DFT results

crystal & case & method & remark & equilibrium charge state for any Fermi level position in the Si gap [e] \\
\hline
B on Si's site near the interface of Si4O5N2 on Si(001) & 3.5 Å into the Si from interface 1 & r2SCAN & one site in one model; shallow levels aren't counted & -1 \\
interstitial Si near the interface of SiO2 on Si(001) (model 3) & amorphous SiO₂ side of interface 1, depth 0.2 Å, bound to 2 O and 2 Si in the +2 charge state, 1 O and 2 Si in the 0 state & r2SCAN & one site in one model; shallow levels aren't counted & 0.00 \\
interstitial O near the interface of HfO2/SiO2 on Si(110) & 7.1 Å into the Si from interface 1, the upper (110) face of Si against SiO2, bonded to 2 Si at charge 0 & HISS & one site in one model; shallow levels aren't counted & 0.00 \\
Sb-substituted Si dangling-bond site (two Si and one O back-bonds) near the Al₂O₃/Si(001) interface & depth 0.6 Å in the Si, lower (001) face against Al₂O₃, interface 2 & r2SCAN & one site in one model; shallow levels aren't counted & -1 \\
Si on Hf's site near the interface of Hf0.5Zr0.5O2/SiO2 on Si(001) & 0.7 Å deep in amorphous Hf₀.₅Zr₀.₅O₂ from its first interface with SiO₂, interface 2, site bonded to 6 O & HISS & one site in one model; shallow levels aren't counted & 0.00 \\
N vacancy with 2 H atoms added near the interface between Si₃N₄ and Si(001) & distance from interface 1 into the amorphous Si₃N₄: 2.1 Å & TASK & one site in one model; shallow levels aren't counted; includes a wider rearrangement of the stack; the defect moves or rebonds away from this site & -1 \\
a Si dangling bond (backed by three Si) with added CH3 near the interface of HfO2 on Si(001) & 0.6 Å into the Si from interface 1, the upper (001) face of Si against HfO2 & HISS & one site in one model; shallow levels aren't counted; a lower structure may be missing; its depth differs with its charge & 0.00 \\